DFT results

NbPd2Te3 (space group P21/m) / r2SCAN+rVV10 / plasma frequency ω$_p$ along a: 1.57 eV / ω$_p$,b: 3.22 eV / ħω_p,c: 1.36 eV / plasma frequency maximized over polarization directions: 3.22 eV
monoclinic Sb$_3$Se$_2$Te$_2$ (space group C2/m) / r2SCAN+rVV10 / plasma frequency ω$_p$ along a: 4.49 eV / ω$_p$,b: 4.31 eV / ħω_p,c: 4.02 eV / plasma frequency maximized over polarization directions: 5.48 eV
orthorhombic RhY (space group Cmcm) / r2SCAN+rVV10 / plasma frequency ω$_p$ along a: 2.07 eV / ω$_p$,b: 1.71 eV / ħω_p,c: 2.65 eV / plasma frequency maximized over polarization directions: 2.65 eV
monoclinic AsPd$_2$Se (space group P2$_1$/c) / r2SCAN+rVV10 / plasma frequency ω$_p$ along a: 3.11 eV / ω$_p$,b: 2.63 eV / ħω_p,c: 2.89 eV / plasma frequency maximized over polarization directions: 3.69 eV
monoclinic Se$_3$Sn (space group P2$_1$/m) / r2SCAN+rVV10 / plasma frequency ω$_p$ along a: 1.45 eV / ω$_p$,b: 1.53 eV / ħω_p,c: 0.97 eV / plasma frequency maximized over polarization directions: 1.53 eV
orthorhombic NaPb$_4$S$_5$ (space group Immm) / r2SCAN+rVV10 / plasma frequency ω$_p$ along a: 2.05 eV / ω$_p$,b: 3.46 eV / ħω_p,c: 1.54 eV / plasma frequency maximized over polarization directions: 3.46 eV
tetragonal As$_2$CaRu$_2$ (space group I4/mmm) / r2SCAN+rVV10 / plasma frequency ω$_p$ along a: 3.48 eV / ω$_p$,b: 3.48 eV / ħω_p,c: 4.61 eV / plasma frequency maximized over polarization directions: 4.61 eV
monoclinic NiSe$_4$V$_2$ (space group C2/m) / r2SCAN+rVV10 / plasma frequency ω$_p$ along a: 0.34 eV / ω$_p$,b: 0.31 eV / ħω_p,c: 0.40 eV / plasma frequency maximized over polarization directions: 0.41 eV